Relaxed structures from a DFT study of the reaction Ni(iPr-amd)2* → Ni(iPr-amd)* + iPr-amd* on Al/Ni-terminated NiAl(110) precovered with 1.8 CH3CH(CH2)CH3 per nm²

They can include metastable forms and reference structures, such as a clean host or a free molecule. Learned potentials proposed many of the starting structures, and made any amorphous part.

A slab (Al56C12H27Ni56), relaxed in rev-vdW-DF2 with the first 56 atoms held:
151
Lattice="14.112 0 0 -4.704 11.6418 0 0 0 25" pbc="T T F"
Ni 0 0 6
Ni 7.056 0 6
Al 4.704 0.832 6
Al 11.76 0.832 6
Ni 2.352 1.663 6
Ni 9.408 1.663 6
Al 0 2.495 6
Al 7.056 2.495 6
Ni 4.704 3.326 6
Ni 11.76 3.326 6
Al 2.352 4.158 6
Al 9.408 4.158 6
Ni 0 4.989 6
Ni 7.056 4.989 6
Al -2.352 5.821 6
Al 4.704 5.821 6
Ni 2.352 6.652 6
Ni 9.408 6.652 6
Al 0 7.484 6
Al 7.056 7.484 6
Ni -2.352 8.316 6
Ni 4.704 8.316 6
Al 2.352 9.147 6
Al 9.408 9.147 6
Ni 0 9.979 6
Ni 7.056 9.979 6
Al -2.352 10.81 6
Al 4.704 10.81 6
Ni 3.528 0 8.037
Ni 10.584 0 8.037
Al 1.176 0.832 8.037
Al 8.232 0.832 8.037
Ni 5.88 1.663 8.037
Ni 12.936 1.663 8.037
Al 3.528 2.495 8.037
Al 10.584 2.495 8.037
Ni 1.176 3.326 8.037
Ni 8.232 3.326 8.037
Al -1.176 4.158 8.037
Al 5.88 4.158 8.037
Ni 3.528 4.989 8.037
Ni 10.584 4.989 8.037
Al 1.176 5.821 8.037
Al 8.232 5.821 8.037
Ni -1.176 6.652 8.037
Ni 5.88 6.652 8.037
Al 3.528 7.484 8.037
Al 10.584 7.484 8.037
Ni 1.176 8.316 8.037
Ni 8.232 8.316 8.037
Al -1.176 9.147 8.037
Al 5.88 9.147 8.037
Ni -3.528 9.979 8.037
Ni 3.528 9.979 8.037
Al 1.176 10.81 8.037
Al 8.232 10.81 8.037
Al 4.735 0.837 10.046
Ni 9.413 1.659 10.046
Al -0.003 2.481 10.047
Al 7.063 2.496 10.049
Ni 11.758 3.309 10.042
Ni -0.012 4.985 10.021
Ni 7.051 5.007 10.048
Ni 9.392 6.647 10.017
Ni 2.361 6.661 10.012
Ni 7.07 9.959 10.039
Ni 2.38 11.628 10.024
Al 11.765 0.815 10.069
Ni 2.391 1.681 10.079
Ni 4.672 3.314 10.106
Al 9.407 4.149 10.06
Al 2.341 4.158 10.063
Al 4.726 5.831 10.086
Al 11.747 5.804 10.051
Al 0.008 7.473 10.066
Al 7.041 7.471 10.114
Ni -2.332 8.315 10.092
Ni 4.719 8.305 10.06
Al 9.429 9.143 10.096
Al 2.354 9.152 10.057
Ni -0.021 9.964 10.08
Al -2.356 10.796 10.086
Al 4.722 10.808 10.064
Ni 9.415 11.617 10.052
Ni 3.588 0.073 11.921
Ni 3.508 4.986 11.938
Ni 5.919 1.653 11.966
Ni 12.936 1.661 11.986
Ni 1.141 3.339 11.959
Ni 8.242 3.305 11.986
Ni 10.586 4.948 11.99
Ni -1.181 6.613 11.952
Ni 1.181 8.316 11.979
Ni 8.258 8.31 12.003
Ni 3.553 9.966 11.981
Ni 5.887 11.634 12.002
Al 1.162 0.869 12.102
Al 5.914 4.128 12.118
Al 10.569 7.41 12.123
Al 3.498 7.486 12.14
Ni -3.523 9.976 12.095
Al 8.242 0.817 12.203
Al 10.586 2.475 12.204
Al -1.178 4.147 12.195
Al 1.172 5.824 12.177
Al 8.25 5.795 12.153
Ni 5.852 6.621 12.231
Al 5.895 9.151 12.163
Al 1.215 10.808 12.166
Al 8.229 10.81 12.193
Al -1.15 9.104 12.287
Al 3.535 2.495 12.541
H -3.198 10.18 13.924
C -2.15 9.746 14.004
C 5.56 6.606 14.261
H 4.814 5.816 14.437
H 8.012 8.012 14.422
H -1.573 10.62 14.363
C 3.59 2.778 14.568
H 1.512 3.398 14.554
H 5.071 7.547 14.578
H 4.195 3.694 14.698
H 7.422 5.577 14.733
H -2.707 7.77 14.709
H 1.582 0.897 14.815
H -0.217 7.86 14.797
H 4.178 1.957 15.018
C -2.221 8.681 15.12
C 6.777 6.366 15.173
C 2.23 2.938 15.267
C 7.62 7.619 15.38
C -0.827 8.287 15.609
C 1.657 1.583 15.678
H 7.018 8.42 15.843
H 10.021 9.466 15.943
H 8.482 7.417 16.033
H -0.294 9.171 16
H 0.65 1.68 16.11
H 2.673 4.878 16.162
C -3.08 9.191 16.282
H 2.311 1.096 16.422
H 5.74 4.884 16.411
H -0.888 7.542 16.416
C 2.327 3.879 16.472
C 6.286 5.832 16.529
H -2.621 10.083 16.737
H 1.35 3.996 16.968
H 5.607 6.557 17.007
H -3.18 8.425 17.068
H 3.044 3.49 17.214
H 7.132 5.658 17.212
